H3 S2 (P1) | r2SCAN50 | calculated E<sub>g</sub> (direct): 8.025 eV
Cd1 Mg1 O2 (R-3m), +2% biaxial strain in the (0001) plane, other dimensions held | DD-PBE0 | calculated band gap: 2.96 eV
Hf3 P4 Sc1 Ti4 (I4mm) | r2SCAN meta-GGA | density of states within about 0.4 eV of the Fermi energy: 0.512 states/eV per atom | highest zone-center phonon frequency of the computed cell: 400.3 cm^-1 | mixing enthalpy with respect to P4/nmm ScTiP and P4/nmm HfTiP: -4.334 meV per atom
Cd1 Se4 Zn3 (R3m), -2.4% biaxial strain in the (11-20) plane | HSE06 hybrid DFT | lowest zone-center optical phonon frequency (negative if imaginary): 32.95 cm^-1
Ni2 Si2 Sr1 (I4/mmm) | DFT (PBEsol) | volume per atom: 16.2 A^3/atom
CeFeGe3 (I4mm), +2% uniaxial strain along [001] | CHGNet 0.3.0 (machine-learned potential) | volume per atom: 18.2 A^3/atom
Cl6 Cs1 Pb2 Tl1 (R3) | r2SCAN meta-GGA | electron effective mass: 1.01 m_0
Li5 Nb1 O5 (C2/m) | r2SCAN meta-GGA | volume per atom: 9.7 A^3/atom
SrY2P (R-3m), on the lattice of CaY2P | HISS+SOC | density of states within about 0.2 eV of the Fermi energy: 0.813 states/eV per atom | average band velocity magnitude at E<sub>F</sub>: 2.861 10⁵ m/s
Al1 Co3 Ti2 (Cmmm) | PET-OMat-S (machine-learned potential) | bulk modulus K: 163 GPa
Au1 Ba1 Ge1 Sn2 (I4mm) | HISS | bulk modulus K: 62 GPa
Mg1 N1 Zr2 (R-3m) | HISS | calculated band gap: 0.00 eV
As4 Cd1 Mg1 Si2 (I-4) | PET-MAD-S 1.6 (machine-learned potential) | lowest zone-center optical phonon frequency (negative if imaginary): 68.71 cm^-1
ZrFeCo4 (F-43m) | r2SCAN meta-GGA | mass density: 8.315 g/cc | mean NN distance: 2.515 Å | cell length a: 6.737 Å | Co–neighbour distance averaged over the 6 closest atoms: 2.382 Å | Fe–neighbour distance averaged over the 6 closest atoms: 2.792 Å
Al4 As1 P2 Sb1 (R3m) | DFT (PBEsol) (remark: doubtful: the gap is so narrow that the bands may be inverted) | hole effective mass m<sub>h</sub>* harmonically averaged over directions: 0.272 m_0
Co5 V1 (Cmmm) | DFT (PBEsol) (remark: doubtful) | mass density: 9.121 g/cc | mean NN distance: 2.432 Å | cell length a: 3.465 Å | b-axis lattice constant: 10.47 Å | lattice constant c: 3.468 Å | mean bond length between the Co site and its 12 nearest neighbours: 2.455 Å
N4 Nb2 Ta1 V1 (Pmm2) | HSEsol+SOC | calculated band gap: 0.00 eV
Al2 Ti1 W5 (P-4m2) | DFT (PBEsol) (remark: without LO-TO splitting) | maximum zone-center phonon frequency (no LO-TO splitting): 354 cm^-1
Cl4 Cu2 Fe1 (I-42m) | HSE06 hybrid DFT | volume per atom: 23.6 A^3/atom
Pb2 S3 Sn1 (Immm), +1% biaxial strain in the (010) plane | HSE12s | calculated E<sub>g</sub> (direct): 0.339 eV | energy relative to the unstrained structure: 2.381 meV per atom | average in-plane normal stress (+ tensile, − compressive): 1.435 GPa
Au1 Li3 Se2 (R-3c) | MACE-MPA-0 (machine-learned potential) | stiffness matrix element C44: 10.20 GPa | Poisson's ratio ν<sub>H</sub> in the Hill approximation: 0.310 | isotropic aggregate V<sub>P</sub>: 3.136 km/s | transverse acoustic velocity v<sub>T</sub> in polycrystalline form: 1.644 km/s | Θ<sub>D</sub> (elastic): 200.4 K
Ba3 O6 Sc2 (I4/mmm) | r2SCAN meta-GGA | electron effective mass: 1.09 m_0
BaCaMg2 (P4/mmm), on the lattice of BaSrMg2 | MS0 | density of states within about 0.2 eV of the Fermi energy: 0.924 states/eV per atom | average band velocity magnitude at E<sub>F</sub>: 4.044 10⁵ m/s
Cs1 Li1 S1 (P-6m2) | r2SCAN meta-GGA | volume per atom: 27.6 A^3/atom